crystal, symmetry, system, functional, remark, result
V2O5, -, "sheet, +3% uniaxial strain along a shortest lattice vector, other dimensions held", PET-OMAD-S (machine-learned potential), -, "energy relative to the unstrained cell 7.027 meV/atom; uniaxial stress, positive in tension 2.644 N/m"
Sn4S5Se3, P3m1, -4.5% biaxial strain in the (0001) plane, MACE-MPA-0+D3(BJ) (machine-learned potential), -, "energy relative to the unstrained cell 51.52 meV/atom; mean in-plane stress, positive in tension -8.411 GPa"
HgBe3S2Se2, Pmm2, -1% biaxial strain in the (010) plane, DFT (PBEsol), -, "energy relative to the unstrained cell 1.978 meV/atom; mean in-plane stress, positive in tension -1.619 GPa"
half-Heusler HfNiSi, -, ε_biax = -0.75% in the (001) plane, DFT (PBEsol), -, "energy relative to the unstrained cell 1.966 meV/atom; mean in-plane stress, positive in tension -2.506 GPa"
HfWTi2Si4, "Pm, no. 6", "uniaxial strain ∥ [010]: +2%, transverse dimensions constant", PET-OMAD-S (machine-learned potential), -, "energy relative to the unstrained cell 4.922 meV/atom; uniaxial stress, positive in tension 4.920 GPa"
CuPt-type InGaP2, -, "(10-10) in-plane biaxial strain of -3.6%, no out-of-plane cell relaxation", DFT (PBE), -, "energy relative to the unstrained cell 34.41 meV/atom; mean in-plane stress, positive in tension -6.906 GPa"
Ga6AsSb5, "Cm, no. 8", +0.75% [001]/[010] shear strain, DFT (PBE), -, energy relative to the unstrained cell 0.098 meV/atom; shear stress 0.152 GPa
CaCdS2O8, "Amm2, no. 38", +1.2% strain applied along the [100] axis, SevenNet-0 (machine-learned potential), -, "energy relative to the unstrained cell 0.624 meV/atom; uniaxial stress, positive in tension 1.253 GPa"
FePtPdNi, "Pmmm, no. 47", "(100) in-plane biaxial strain of +2.4%, no out-of-plane cell relaxation", EAM (force field), -, "energy relative to the unstrained cell 18.25 meV/atom; mean in-plane stress, positive in tension 8.957 GPa"
strontium hafnium oxide (SrHfO3), "P4/mbm, no. 127", ε_biax = -4.5% in the (110) plane, PET-OMAD-S (machine-learned potential), -, "energy relative to the unstrained cell 74.33 meV/atom; mean in-plane stress, positive in tension -21.27 GPa"
disodium disilicate (Na2Si2O5), "P4/mmm, no. 123", ε_biax = +0.5% in the (100) plane, MACE-MPA-0+D3(BJ) (machine-learned potential), -, "energy relative to the unstrained cell 0.137 meV/atom; mean in-plane stress, positive in tension 0.419 GPa"
hexagonal tungsten silicide, "P6_222, no. 180", ε_biax = -3% in the (0001) plane, r2SCAN meta-GGA, -, "energy relative to the unstrained cell 38.53 meV/atom; mean in-plane stress, positive in tension -16.52 GPa"
WMoTe4, Pm, "+3% biaxial strain in the (001) plane, other dimensions held", PBE+D3(BJ), doubtful, energy relative to the unstrained cell 24.57 meV/atom
Si2GeSn, "P3m1, no. 156", +3% strain applied along the [11-20] axis, GFN1-xTB (tight binding), -, "energy relative to the unstrained cell 5.232 meV/atom; uniaxial stress, positive in tension 2.190 GPa"
PtS, P42/mmc, +3.6% shear strain between [110] and [001], PET-OMAD-S (machine-learned potential), -, energy relative to the unstrained cell 1.888 meV/atom; shear stress 0.812 GPa
pilsenite (Bi4Te3), -, ε_biax = -1.5% in the (0001) plane, DFT (PBE), -, "energy relative to the unstrained cell 3.006 meV/atom; mean in-plane stress, positive in tension -0.896 GPa"
Au3Cu3Sn2, "P-6m2, no. 187", ε_biax = +1% in the (0001) plane, DFT (PBE), doubtful, energy relative to the unstrained cell 0.502 meV/atom
anti-Ruddlesden-Popper Ca4Sb2O, -, ε_biax = -1% in the (001) plane, DFT (PBEsol), -, "energy relative to the unstrained cell 2.055 meV/atom; mean in-plane stress, positive in tension -1.269 GPa"
cubic perovskite SrNbO3, -, ε_biax = -2.4% in the (001) plane, SCAN, doubtful: it includes the strain energy of another functional's geometry, energy relative to the unstrained cell 8.135 meV/atom
B1 lead monosulfide, -, ε_biax = -0.75% in the (001) plane, DFT (PBE), -, "energy relative to the unstrained cell 1.548 meV/atom; mean in-plane stress, positive in tension -1.126 GPa"
In4Te2SeS, "P3m1, no. 156", ε_biax = +0.75% in the (0001) plane, vdW-DF-C09, -, "energy relative to the unstrained cell 0.687 meV/atom; mean in-plane stress, positive in tension 0.431 GPa"
cubic perovskite CsHgF3, "Pm-3m, no. 221", "(001) in-plane biaxial strain of +2%, no out-of-plane cell relaxation", DFT (PBE), -, "energy relative to the unstrained cell 5.247 meV/atom; mean in-plane stress, positive in tension 1.982 GPa"
InAl2GaO6, R3, +1% biaxial strain in the (0001) plane, DFT (PBE), -, "energy relative to the unstrained cell 2.623 meV/atom; mean in-plane stress, positive in tension 4.446 GPa"
ferroelectric orthorhombic zirconium(IV) oxide, -, ε_biax = +0.5% in the (001) plane, PET-OMAD-S (machine-learned potential), -, "energy relative to the unstrained cell 0.754 meV/atom; mean in-plane stress, positive in tension 2.144 GPa"